Simulation summary

Q: What does r²SCAN on r²SCAN+rVV10 geometries give for a surface Rh atom (bonded to 9 Rh, and to Mo of the adsorbate; level with the adsorbate-free surface's top heavy atom) beside the adsorbed product of the step MoOCl4 → MoOCl3* + Cl* on adsorbate-free Rh (111) facet (adsorbed at a surface density of 1.01 × 10¹⁴ per cm²) (remark: the product may have lower forms)?
A: The Bader charge of Rh (ground state) is -0.15 e and the Bader charge of Rh (with the core hole, counting its charge) is -0.25 e.

Q: What does r²SCAN+rVV10//rev-vdW-DF2 give for the reaction Cu(Me-amd)* + H* → Cu* + HMe-amd* on Al/Cu-terminated η2-CuAl(001) (axes b < c < a) (HMe-amd: N,N'-dimethylacetamidine, Me-amd: N,N'-dimethylacetamidinate) (remark: the same calculation in rev-vdW-DF2 missed its lab check; the saddle is only one stage's, and another may be higher; DFT didn't follow the whole path)?
A: The activation barrier from the separately adsorbed reactants is 1.58 eV.

Task: estimate the r²SCAN+rVV10 result for the band of the C-H stretch of CH3 bonded to C (the lower in wavenumber of 2 such; one mode per cell) at the reacting site after the step Pt(MeCp)Me3 → Pt(MeCp)Me2* + Me* on bare Ir(111) (1.0 nm² cell) (remark: other bonds also changed, which the equation doesn't show; the product may have lower forms).
Answer: mean length of the stretching bonds 1.109 Å and Cartesian force constant between the bond's two atoms (along the bond) 25.2 eV/Å²

Q: What does HISS give for a C dangling bond (backed by three Si) with added NH2 near the interface of SiO2 on the polar faces of 4H-SiC (1.0 Å into the 4H-SiC from interface 2, the C face, (000-1), of 4H-SiC against SiO2) (remark: one site in one model; the site was built around H, so may be tight; a lower structure may be missing; its depth differs with its charge; not checked against measurements)?
A: The passivation reaction energy (negative if exothermic) exchanging atoms with N2 molecules and H2 molecules (Fermi level at mid-gap of 4H-SiC) is -1.06 eV and the passivation reaction energy (negative if exothermic) from NH3, releasing 1/2 H2 (Fermi level at mid-gap of 4H-SiC) is 0.17 eV.

Q: What does r²SCAN molecular dynamics give for the recoil ejection of F from the surface of reconstructed amorphous InGaZnO₄ with OH, plus 0.9 HF per nm² (F recoil perpendicular to and away from the surface, site 0.22 Å below the outermost atom, 1 F–Ga surface bond, cell area 1.16 nm², 0 K) (remark: not checked against measurements; the fragment may still share charge with the slab where its flight was stopped; a learned potential made the glass)?
A: The threshold recoil energy is 5.70 eV and the ratio of the threshold recoil energy to the frozen-atom removal energy is 0.98.

Task: estimate the HSE06 on r²SCAN geometries result for an O atom (bonded to 2 In and 1 Ga; 3.50 Å from the defect) at interstitial H (charge +1; as a hydroxyl; nearest metals In at 2.5 Å, In at 2.5 Å, In at 2.7 Å, Zn at 3.0 Å and In at 3.3 Å) in amorphous mixed oxide of indium, gallium and zinc in the atomic proportions 2:1:2 (remark: such values missed their lab check; a learned potential made the glass).
Answer: quadrupole coupling C_Q of ¹⁷O 6.38 MHz

Task: estimate the rev-vdW-DF2 result for the reaction Mo((CH3)3CN)2(N(CH3)2)2* → Mo(CH3C(CH2)(CH3)N)((CH3)3CN)(N(CH3)2)2* + H* on Si-terminated tetragonal MoSi2(112) precovered with 2.4 N(CH3)2 per nm² (1.65 nm² cell) (remark: the layer rearranges into a higher form than its reference, and a lower one may exist).
Answer: C-H distance in the transition state (breaking bond) 1.49 Å, magnitude of the transition state's imaginary frequency (rigid slab) 1295 cm-1, net Bader charge on the adsorbate in the transition state -1.46 e and zero-point correction to the forward barrier -0.20 eV

Q: What does HSE give for lanthanum in an interstitial position in cubic scandium oxide (in the lowest-energy configuration along its migration path) (remark: a rival form or path lies close; not checked against measurements)?
A: The relaxation volume (charge +3, Fermi level at the valence band top) is 20.2 Å³ and the relaxation volume (charge +3, Fermi level at the conduction band bottom) is 24.1 Å³.

Q: What does HISS give for F on O's site in HfZrO4 (Pc) (on the O site with 1 Hf + 2 Zr neighbours at a mean 2.11 Å, net spin 1 μB at charge 0 and 0 μB at charge -1) (remark: the host also self-traps holes; such values missed their lab check)?
A: The emission width at 0 K (hole capture at charge -1) is 0.51 eV.

Q: What does r²SCAN with HSE06 band edges give for calcium on the boron site in zinc blende boron phosphide (F-43m) (under the most favourable growth conditions for the dopant, Δμ_Ca = -1.84 eV and Δμ_B = -0.26 eV relative to the elemental phases) (remark: not converged with the cell's size; not checked against measurements)?
A: The formation energy with Fermi level at valence band top (charge +1) is 6.36 eV, the formation energy with Fermi level at valence band top (charge 0) is 7.28 eV, the formation energy with Fermi level at valence band top (charge -1) is 8.82 eV and the formation energy with Fermi level in mid gap is 7.28 eV.

Task: estimate the G0W0@ωB97X-D3(BJ)//ωB97X-D3(BJ) result for gaseous CoCp(CO)(PH3) (name: carbonyl(cyclopentadienyl)(phosphine)cobalt) (remark: not checked against measurements).
Answer: binding energy of occupied level 13 (counted from the highest, with levels of like energy grouped) 15.0 eV, binding energy of occupied level 14 (counted from the highest, with levels of like energy grouped) 17.5 eV, binding energy of occupied level 15 (counted from the highest, with levels of like energy grouped) 18.0 eV, binding energy of occupied level 16 (counted from the highest, with levels of like energy grouped) 18.1 eV, binding energy of occupied level 17 (counted from the highest, with levels of like energy grouped) 21.4 eV and binding energy of occupied level 18 (counted from the highest, with levels of like energy grouped) 22.5 eV

Q: What does HSE give for a complex of germanium on the zirconium site and titanium on the zirconium site in monoclinic zirconia (ground-state configuration in each charge state) (remark: not checked against measurements)?
A: The change in formation energy at a hydrostatic volume change of -1.5% (charge -2, Fermi level at the valence band top) is 89 meV, the change in formation energy at a hydrostatic volume change of +1.5% (charge -2, Fermi level at the valence band top) is -64 meV, the change in formation energy at -2% biaxial strain in the (001) plane (charge -2, Fermi level at the valence band top) is 144 meV, the change in formation energy at +2% biaxial strain in the (001) plane (charge -2, Fermi level at the valence band top) is -188 meV, the change in formation energy at -1% strain under uniaxial stress along [100] (charge -2, Fermi level at the valence band top) is 99 meV and the change in formation energy at +1% strain under uniaxial stress along [100] (charge -2, Fermi level at the valence band top) is -100 meV.

Task: estimate the r²SCAN result for cubic GaSb (gallium antimonide) (F-43m) (relaxed (111)[11-2] shear, constant hydrostatic P = 4 GPa, stress and strain measured from the pressurized state).
Answer: stiffness of the softest long-wavelength acoustic wave (at 21% shear strain) 3.0 GPa

Q: What does RPBE//r²SCAN+rVV10 give for the etch step Cl2(g) → Cl (on a further Si) + Cl (on the site's own Si and its neighbour Si), with the surface's Si-Si and Si-Si parted (the first reaction of Cl2 near the Si-Si back bond of (*Si)(*SiH)2SiCl) on Si(110), with one H on each top Si atom (1.25 nm² cell) (remark: not checked against measurements)?
A: The adsorption energy before reaction (negative if bound) is 0.16 eV and the reaction energy (from the separated reactants to the product) is 0.18 eV.

Task: estimate the ωB97M-V//ωB97X-D3(BJ) result for the gas-phase dissociation AsMe2(NEtMe) → AsMe2 + NEtMe (remark: not checked against measurements).
Answer: bond dissociation energy at 0 K 2.38 eV

Task: estimate the r²SCAN result for C on O's site next to Y on Hf's site in monoclinic HfO2 (P21/c) (charge +3, on the O site with 3 Hf at 2.04 to 2.14 Å) (remark: such values missed their lab check, which had only other elements).
Answer: initial-state Hf 4f binding-energy shift from the perfect crystal (one atom 2.5 Å from the defect's centre) 0.65 eV, initial-state Hf 4f binding-energy shift from the perfect crystal (one atom 2.7 Å from the defect's centre) 0.68 eV, initial-state Hf 4f binding-energy shift from the perfect crystal (one atom 3.5 Å from the defect's centre) 0.66 eV and initial-state Hf 4f binding-energy shift from the perfect crystal (one atom 4.4 Å from the defect's centre) 0.83 eV

Task: estimate the ωB97M-V//r²SCAN+rVV10 result for the reaction HfBr3* + F* + SiBr4(g) → HfBr4* + SiFBr3(g) at the added Hf atom (originally bonded to 6 F) on HfF₄(100) with a single extra HfF₄ formula unit (cell area 1.52 nm²) (remark: not checked against measurements; a state may be metastable).
Answer: reaction energy of the ligand's uptake 0.00 eV

Task: estimate the DD-PBE0 on HSE06 geometries result for Tc on Ti's site in rutile TiO2 (P42/mnm) (charge +1, spin 1, about C2 symmetry, nucleus: O with 2 Ti at 1.95 to 1.96 Å and 1 Tc at 1.99 Å, 1.99 Å from the atom with the most spin, mean of 2 alike) (remark: the sign means little, as η is near 1).
Answer: quadrupole coupling eQVzz/h of ¹⁷O -2.85 MHz

Q: What does DFT-LDA give for ZrO₂ (polar orthorhombic Pca2₁) doped with Sr on 6.25% of the cation sublattice and charge-balanced by vacancies on 3.12% of O sites (εxx = εyy = +2% referred to the polar phase's (001) plane, this phase's own lowest-energy orientation, one SQS realization, Zr₃₀Sr₂O₆₂) (remark: not checked against measurements)?
A: The shortest edge of the pseudocubic cell is 4.964 Å, the middle edge of the pseudocubic cell is 5.122 Å and the longest edge of the pseudocubic cell is 5.338 Å.

Q: What does PBEsol ΔSCF on r²SCAN+rVV10 geometries give for an F atom (bonded to Si of the surface; F-surface Si 1.59 Å) of reacted ClF3 (split into Cl (on Si) and 3 × F (on Si)) on Si0.5Ge0.5(100), with OH on each dimer's Si and H on its Ge, on alternate sides of the row (coverage 0.82 per nm²) (remark: not checked against measurements; one random arrangement of the alloy; other products may be lower)?
A: The core-level F 1s binding-energy shift (relative to F bonded to Cl in gaseous ClF3, a mean over 3 such atoms) is -2.40 eV.

Task: estimate the r²SCAN+rVV10//rev-vdW-DF2 result for HfH(NH)Cl* → HfH(NH)* + Cl* on Hf/N-terminated HfN(100) (remark: the same calculation in rev-vdW-DF2 missed its lab check).
Answer: activation barrier from the adsorbed reactant 0.99 eV

Q: What does r²SCAN+rVV10 give for Ba- and Mo-codoped o-HfO₂ (Pca2₁), Ba at 3.12% and Mo at 3.12% of the cation sublattice (σ = 0, Hf₃₀BaMoO₆₄ SQS (one configuration), monodomain, direction 1 = longest axis, direction 3 = +P defined from the fluorite structure) (remark: not checked against measurements; functionals disagree widely)?
A: The piezoelectric constant e33 is -1.70 C/m².

Q: What does DD-PBE0 on HSE06 geometries give for a complex of nitrogen on the oxygen site and a vacant yttrium site in cubic yttrium oxide (charge -1, spin 1/2, on the Y site with 6 O at a mean 2.28 Å, about C1 symmetry, nucleus: O with 1 N at 1.38 Å and 2 Y at 2.37 to 2.44 Å, 1.38 Å from the atom with the most spin) (remark: this charge is never the stable one)?
A: The isotropic ¹⁷O hyperfine coupling a is -24.8 MHz, the axial ¹⁷O hyperfine coupling b (A∥ = a + 2b) is -36.9 MHz, the quadrupole coupling eQVzz/h of ¹⁷O is -11.6 MHz and the net spin on the atom (in its Voronoi cell) is 0.203 electrons.

Task: estimate the r²SCAN+rVV10 on r²SCAN geometries result for an Fe atom inserted into amorphous HfO₂ (in charge state +2, mean value across supercells) (remark: not checked against measurements; a learned potential made the glass; a lower path may be missing).
Answer: barrier to migrate 10 Å from its lowest site 2.68 eV